Calculated properties

| Compound | System | Theory | Remark | Result |
|---|---|---|---|---|
| sublimation Al2(C8H15N2)2(Me)4(s) → Al2(C8H15N2)2(Me)4(g) (C8H15N2 has SMILES CC(C)(C)N=C1CCC[N-]1) | molecular crystal, space group P21/c, 4 formula units per primitive cell | PBE0-D4//rev-vdW-DF2 | the same calculation in rev-vdW-DF2 missed its lab check on differences between like compounds | static-lattice sublimation energy 122.0 kJ/mol; ΔH$_{sub}$(298 K) estimated as ΔE$_{static}$ − 2RT 117.1 kJ/mol; static sublimation energy (D4 dispersion term only) 138.3 kJ/mol |
| solid Cu(C9H13N2)2 (C9H13N2 has SMILES C(=C1CCC[N-]1)C1=NCCC1) | molecular crystal, space group C2/c, 4 formula units per primitive cell | PBE0-D4//rev-vdW-DF2 | the same calculation in rev-vdW-DF2 missed its lab check on differences between like compounds | static-lattice sublimation energy 131.0 kJ/mol; ΔH$_{sub}$(298 K) estimated as ΔE$_{static}$ − 2RT 126.1 kJ/mol; static sublimation energy (D4 dispersion term only) 145.9 kJ/mol |
| solid Ba(C2H12B2N)2(dme) (C2H12B2N has SMILES [BH3-][N+]([BH3-])(C)C) | molecules joined by long bonds, space group P21/c, 4 formula units per primitive cell | r²SCAN-D4//rev-vdW-DF2 | the same calculation in rev-vdW-DF2 missed its lab check on differences between like compounds | static-lattice sublimation energy 172.1 kJ/mol; ΔH$_{sub}$(298 K) estimated as ΔE$_{static}$ − 2RT 167.1 kJ/mol; static sublimation energy (D4 dispersion term only) 72.4 kJ/mol |
| solid Ru(cod)(C6H4F2) (C6H4F2 has SMILES Fc1ccc(F)cc1) | molecular crystal, space group P212121, 4 formula units per primitive cell | r²SCAN-D4//rev-vdW-DF2 | the same calculation in rev-vdW-DF2 missed its lab check on differences between like compounds | static-lattice sublimation energy 95.6 kJ/mol; ΔH$_{sub}$(298 K) estimated as ΔE$_{static}$ − 2RT 90.7 kJ/mol; static sublimation energy (D4 dispersion term only) 60.9 kJ/mol |
| solid Hf(C7H13N2)2(NMe2)2 (C7H13N2 has SMILES CN=C(C)C=C(C)[N-]C) | molecular crystal, space group P21/c, 4 formula units per primitive cell, hypothetical packing copied from the Zr analogue | r²SCAN+rVV10//rev-vdW-DF2 | the same calculation in rev-vdW-DF2 missed its lab check on differences between like compounds | static-lattice sublimation energy 143.7 kJ/mol; ΔH$_{sub}$(298 K) estimated as ΔE$_{static}$ − 2RT 138.8 kJ/mol |
| solid In(dmap)2(Me) | molecular crystal, space group P-1, 2 formula units per primitive cell, hypothetical packing copied from the Ga analogue | r²SCAN+rVV10//rev-vdW-DF2 | the same calculation in rev-vdW-DF2 missed its lab check on differences between like compounds | static-lattice sublimation energy 113.0 kJ/mol; ΔH$_{sub}$(298 K) estimated as ΔE$_{static}$ − 2RT 108.1 kJ/mol |
| solid Fe(C5H4Me)2 | molecular crystal, space group P21/c, 4 formula units per primitive cell | r²SCAN+rVV10//rev-vdW-DF2 | the same calculation in rev-vdW-DF2 missed its lab check on differences between like compounds | static-lattice sublimation energy 96.8 kJ/mol; ΔH$_{sub}$(298 K) estimated as ΔE$_{static}$ − 2RT 91.9 kJ/mol |
| crystal-to-vapor transition 1/2 Re$_2$(CO)$_{10}$ → ReC$_5$O$_5$ | molecular crystal, space group C2/c, 2 formula units per primitive cell | r²SCAN+rVV10//rev-vdW-DF2 | the same calculation in rev-vdW-DF2 missed its lab check on differences between like compounds | static-lattice sublimation energy 167.0 kJ/mol; Δ$_{sub}$H at 298 K 161.0 kJ/mol |
| sublimation 1/3 Cu3(C5ClF6N2)3(s) → CuC5ClF6N2(g) (C5ClF6N2 has SMILES FC(F)(F)c1n[n-]c(C(F)(F)F)c1Cl) | molecular crystal, space group P-1, 2 formula units per primitive cell, an ordered model of a disordered crystal | rev-vdW-DF2 | this method missed its lab check on differences between like compounds; this functional's sublimation energies depend on the pseudopotentials | static-lattice sublimation energy 298.7 kJ/mol; ΔH$_{sub}$(298 K) estimated as ΔE$_{static}$ − 2RT 293.7 kJ/mol |
| solid C6H18SSi2 (SMILES C[Si](C)(C)S[Si](C)(C)C) | molecular crystal, space group C2/c, 2 formula units per primitive cell | PBE0-D4//rev-vdW-DF2 | the same calculation in rev-vdW-DF2 missed its lab check on differences between like compounds | static-lattice sublimation energy 72.4 kJ/mol; Δ$_{sub}$H at 298 K 67.8 kJ/mol; static sublimation energy (D4 dispersion term only) 79.6 kJ/mol |
| solid Zr(C5H5)2(CH6B)2 (CH6B has SMILES [BH3-]C) | molecular crystal, space group Pna21, 4 formula units per primitive cell | rev-vdW-DF2 | this method missed its lab check on differences between like compounds; this functional's sublimation energies depend on the pseudopotentials | static-lattice sublimation energy 125.1 kJ/mol; ΔH$_{sub}$(298 K) estimated as ΔE$_{static}$ − 2RT 120.2 kJ/mol; cohesive energy of the crystal relative to unrelaxed molecules 130.7 kJ/mol; energy change upon gas-phase geometry optimization of a molecule extracted from the crystal -5.6 kJ/mol |
| solid Nd(C12H22NO2)3 (C12H22NO2 has SMILES CCC(C=C([O-])C(C)(C)C)=NCCOC) | molecular crystal, space group P-1, 2 formula units per primitive cell | r²SCAN+rVV10//rev-vdW-DF2 | the same calculation in rev-vdW-DF2 missed its lab check on differences between like compounds | static-lattice sublimation energy 193.3 kJ/mol; ΔH$_{sub}$(298 K) estimated as ΔE$_{static}$ − 2RT 188.3 kJ/mol |
| solid Ga(C8H20N3)Cl2 (C8H20N3 has SMILES CN(C)CC[N-]CCN(C)C) | molecular crystal, space group P21/c, 4 formula units per primitive cell, an ordered model of a disordered crystal | r²SCAN-D4//rev-vdW-DF2 | the same calculation in rev-vdW-DF2 missed its lab check on differences between like compounds | static-lattice sublimation energy 97.1 kJ/mol; ΔH$_{sub}$(298 K) estimated as ΔE$_{static}$ − 2RT 92.2 kJ/mol; static sublimation energy (D4 dispersion term only) 57.8 kJ/mol |
| sublimation Ga2(hmds)2(Me)2(NH2)2(s) → Ga2(hmds)2(Me)2(NH2)2(g) | molecular crystal, space group P21/c, 2 formula units per primitive cell | r²SCAN-D4//rev-vdW-DF2 | the same calculation in rev-vdW-DF2 missed its lab check on differences between like compounds | static-lattice sublimation energy 142.3 kJ/mol; ΔH$_{sub}$(298 K) estimated as ΔE$_{static}$ − 2RT 137.4 kJ/mol; static sublimation energy (D4 dispersion term only) 99.7 kJ/mol |
| solid Ga(C3H9As)I3 (C3H9As has SMILES C[As](C)C) | molecular crystal, space group P-1 | rev-vdW-DF2 | this method missed its lab check on differences between like compounds; this functional's sublimation energies depend on the pseudopotentials | static-lattice sublimation energy 113.2 kJ/mol; Δ$_{sub}$H at 298 K 108.8 kJ/mol; cohesive energy of the crystal relative to unrelaxed molecules 132.4 kJ/mol; energy change upon gas-phase geometry optimization of a molecule extracted from the crystal -19.2 kJ/mol |
| solid Zr(C14H25N2)2(NEt2)2 (C14H25N2 has SMILES CC(=NC1CCCCC1)[N-]C1CCCCC1) | molecular crystal, space group P21/c, 4 formula units per primitive cell | rev-vdW-DF2 | this method missed its lab check on differences between like compounds; this functional's sublimation energies depend on the pseudopotentials | static-lattice sublimation energy 190.3 kJ/mol; ΔH$_{sub}$(298 K) estimated as ΔE$_{static}$ − 2RT 185.4 kJ/mol; cohesive energy of the crystal relative to unrelaxed molecules 198.7 kJ/mol; energy change upon gas-phase geometry optimization of a molecule extracted from the crystal -8.4 kJ/mol |
| solid Zr(C14H18Si2)(NEt2)2 (C14H18Si2 has SMILES C[Si]1(C)c2ccc[c-]2[Si](C)(C)c2ccc[c-]21) | molecular crystal, space group P21/c, 4 formula units per primitive cell | r²SCAN-D4//rev-vdW-DF2 | the same calculation in rev-vdW-DF2 missed its lab check on differences between like compounds | static-lattice sublimation energy 125.3 kJ/mol; ΔH$_{sub}$(298 K) estimated as ΔE$_{static}$ − 2RT 120.3 kJ/mol; static sublimation energy (D4 dispersion term only) 91.7 kJ/mol |
| solid In(C15H22BN6) (C15H22BN6 has SMILES Cc1cc(C)n([BH-](n2nc(C)cc2C)n2nc(C)cc2C)n1) | molecular crystal, space group Pnma, 4 formula units per primitive cell | r²SCAN+rVV10//rev-vdW-DF2 | the same calculation in rev-vdW-DF2 missed its lab check on differences between like compounds | static-lattice sublimation energy 147.4 kJ/mol; ΔH$_{sub}$(298 K) estimated as ΔE$_{static}$ − 2RT 142.4 kJ/mol |
| solid Ba(C13H25N2)2 (C13H25N2 has SMILES CC(=CC(C)=NC(C)(C)C)[N-]C(C)(C)C) | molecular crystal, space group P21/c, 4 formula units per primitive cell | r²SCAN-D4//rev-vdW-DF2 | the same calculation in rev-vdW-DF2 missed its lab check on differences between like compounds | static-lattice sublimation energy 134.4 kJ/mol; ΔH$_{sub}$(298 K) estimated as ΔE$_{static}$ − 2RT 129.5 kJ/mol; static sublimation energy (D4 dispersion term only) 99.7 kJ/mol |
| solid Co(cod)(C5H5) | molecular crystal, space group P21/c, 4 formula units per primitive cell | r²SCAN-D4//rev-vdW-DF2 | the same calculation in rev-vdW-DF2 missed its lab check on differences between like compounds | static-lattice sublimation energy 95.2 kJ/mol; Δ$_{sub}$H at 298 K 89.5 kJ/mol; static sublimation energy (D4 dispersion term only) 60.4 kJ/mol |
| solid Hf(C9H27Si4)(NMe2)3 (C9H27Si4 has SMILES C[Si](C)(C)[Si-]([Si](C)(C)C)[Si](C)(C)C) | molecular crystal, space group R3c, 2 formula units per primitive cell | r²SCAN+rVV10//rev-vdW-DF2 | the same calculation in rev-vdW-DF2 missed its lab check on differences between like compounds | static-lattice sublimation energy 140.9 kJ/mol; Δ$_{sub}$H at 298 K 137.7 kJ/mol |
| solid Zn(tmeda)(OAc)2 | molecular crystal, space group C2/c, 2 formula units per primitive cell | PBE0-D4//rev-vdW-DF2 | the same calculation in rev-vdW-DF2 missed its lab check on differences between like compounds; the molecule's bonding changes as it leaves the crystal | static-lattice sublimation energy 121.0 kJ/mol; ΔH$_{sub}$(298 K) estimated as ΔE$_{static}$ − 2RT 116.1 kJ/mol; static sublimation energy (D4 dispersion term only) 103.2 kJ/mol |
| solid Ru(C5H4Cl)(C5H5) (C5H4Cl has SMILES Clc1cc[cH-]c1) | molecular crystal, space group P21/c, 8 formula units per primitive cell, hypothetical packing copied from the Fe analogue, an ordered model of a disordered crystal | r²SCAN-D4//rev-vdW-DF2 | the same calculation in rev-vdW-DF2 missed its lab check on differences between like compounds | static-lattice sublimation energy 79.7 kJ/mol; ΔH$_{sub}$(298 K) estimated as ΔE$_{static}$ − 2RT 74.8 kJ/mol; static sublimation energy (D4 dispersion term only) 50.9 kJ/mol |
| solid Co(C12H13)2 (C12H13 has SMILES Cc1cc2c(C)ccc(C)[c-]2c1) | molecular crystal, space group P-1, 1 formula unit per primitive cell | PBE0-D4//rev-vdW-DF2 | the same calculation in rev-vdW-DF2 missed its lab check on differences between like compounds | static-lattice sublimation energy 109.8 kJ/mol; ΔH$_{sub}$(298 K) estimated as ΔE$_{static}$ − 2RT 104.9 kJ/mol; static sublimation energy (D4 dispersion term only) 126.9 kJ/mol |